{"compound": "Ga2TeSe", "space_group": "C2/m", "system": "sheet, 1-layer-thick film", "method": "PBEsol+D3(BJ)", "conduction band minimum below the vacuum level [eV]": 3.82}
{"compound": "RbNa2Au3Bi2", "space_group": "R-3m", "system": "Ba(Rb) center, 1/4 substitution", "method": "r2SCAN", "remark": "doubtful: two programs disagree under PBEsol", "unit-cell edge length a [angstrom]": 5.875, "c-axis length [angstrom]": 22.65}
{"compound": "Zr3CAs", "space_group": "Cmcm", "system": "(110) surface, 10.0 Å film", "method": "PBEsol", "surface energy per unit area [J m-2]": 2.45}
{"compound": "Ba2LaO3", "space_group": "Immm", "method": "rev-vdW-DF2", "N(E) within ~0.2 eV of EF [states/eV per atom]": 0.276}
{"compound": "Sc3RuAg2 (110)", "space_group": "P4/mmm", "system": "thickness t = 9.2 Å", "method": "PBEsol", "N(E) within ~0.2 eV of EF [states/eV per atom]": 0.887}
{"compound": "MgYbGa4", "space_group": "P-6m2", "system": "(11-20) surface, 10.9 Å film", "method": "r2SCAN", "remark": "doubtful", "N(E) within ~0.2 eV of EF [states/eV per atom]": 0.662}
{"compound": "Rh4GaAl3", "space_group": "P4/mmm", "system": "Au substituting for Rh, 1 in 16", "method": "r2SCAN", "unit-cell edge length a [angstrom]": 4.235, "c-axis length [angstrom]": 5.999, "average distance from the dopant site to its 8 nearest neighbors [angstrom]": 2.657, "change in average atomic volume [%]": 1.310}
{"compound": "Ti4CrGa3 (100)", "space_group": "I4/mmm", "system": "thickness t = 6.4 Å", "method": "HSE06", "vacuum work function [eV]": 4.60}
{"compound": "Hf3RhS6 (11-20)", "space_group": "R-3", "system": "thickness t = 12.1 Å", "method": "r2SCAN", "surface energy per unit area [J m-2]": 0.72}
{"compound": "Pb5SnS4Se2 (10-10)", "space_group": "P-3m1", "system": "thickness t = 10.9 Å", "method": "WC", "conduction band minimum below the vacuum level [eV]": 3.91}
{"compound": "CuAlSTe", "space_group": "Cc", "system": "As(Te) center, 1/10 substitution", "method": "DD-RSH-CAM", "remark": "doubtful: a hybrid seldom loses a moment, so this one has probably kept a false state from its start", "calculated largest energy gap near the Fermi level [eV]": 2.400, "calculated E_LUMO − E_HOMO [eV]": 0.000, "total magnetization of the cell [μB]": 0.000, "largest single-site spin moment (m_max) [μB]": 0.000}
{"compound": "AgCu2Al", "space_group": "Pmmn", "method": "EAM (force field)", "remark": "without LO-TO splitting", "ω_max(Γ) [cm-1]": 278}